Calculated properties

Task: estimate the r2SCAN+U result for Mn3GeO4 in Pmn21.
Answer: second-order elastic constant C11 128 GPa, second-order elastic constant C12 63.7 GPa, second-order elastic constant C13 64.5 GPa, second-order elastic constant C22 124 GPa, second-order elastic constant C23 65.2 GPa and second-order elastic constant C33 128 GPa

Q: What does r2SCAN meta-GGA give for Ba5Si2N6 in C2/m?
A: The number of 5p electrons per barium atom in filled states is 5.9, the band center ε_5p − E_VBM of occupied Ba states is -12.69 eV, the number of 3p electrons per silicon atom in filled states is 1.2, the band center ε_3p − E_VBM of occupied Si states is -3.69 eV, the number of 2p electrons per nitrogen atom in filled states is 4.6 and the band center ε_2p − E_VBM of occupied N states is -1.98 eV.

Q: What does r2SCAN meta-GGA give for LiZrPdAl in F-43m?
A: The energy separation between the two highest valence bands is 0.37 eV.

Task: estimate the r2SCAN+rVV10 result for FrCr5Te8 in C2/m.
Answer: density of states at the Fermi level with spin-orbit coupling 0.23 per eV per atom

Q: What does r2SCAN meta-GGA give for Ce5CuSn3 in P63/mcm?
A: The shortest Ce–Cu distance is 3.07 Å, the shortest Ce–Sn distance is 3.23 Å and the smallest cerium–cerium separation d_min is 3.30 Å.

Q: What does r2SCAN meta-GGA give for NbRuP in Pnma?
A: The interband ε_2 at 0.5 eV is 32, the interband ε_2 at 0.75 eV is 30, the interband ε_2 at 1 eV is 36, the interband ε_2 at 1.25 eV is 37, the interband ε_2 at 1.5 eV is 37 and the interband ε_2 at 2 eV is 31.

Task: estimate the r2SCAN meta-GGA result for Ba5Zn5Ga2 in C2/m.
Answer: net magnetization 0.1 μB per atom

Task: estimate the r2SCAN+U result for Li3NiIn2O6 in C2/m.
Answer: formation energy -1.8 eV per atom

Q: What does r2SCAN+rVV10 give for Ba3CeTe7 in Imm2?
A: The smallest tellurium–tellurium separation d_min is 2.75 Å, the shortest Ce–Te distance is 3.13 Å and the shortest Ba–Te distance is 3.49 Å.

Q: What does r2SCAN meta-GGA give for Y3Pt2Al9 in Immm?
A: The optical reflectivity R at 450 nm is 54 %, the optical reflectivity R at 550 nm is 55 %, the optical reflectivity R at 633 nm is 56 % and the optical reflectivity R at 650 nm is 56 %.

Task: estimate the r2SCAN+rVV10 shifted to the HSE06 gap result for SnSe in I4/m.
Answer: n(E ⊥ c) at 589 nm 4.00 and index of refraction along c at a wavelength of 589 nm 3.35
In the lab, SnSe (Pnma) shows a refractive index of 3.595 (long-wavelength limit, n infinity) and a refractive index of 3.595 (extrapolated to infinite wavelength).

Q: What does r2SCAN meta-GGA give for the 121Sb Mössbauer spectrum of LiBa3SbO6 in R-3c?
A: The Sb IS vs. InSb is 7.61 mm/s, the e²qQ for Sb is 0.41 mm/s, the V_zz at the Sb nucleus is -0.93 ×10²¹ V/m² and the η_Q(Sb) is 0.00.